Computed values

## Hf3MoN (Pm-3m)
DFT-PBEsol results
remark: without LO-TO splitting
highest Γ-point phonon frequency: 573 cm^-1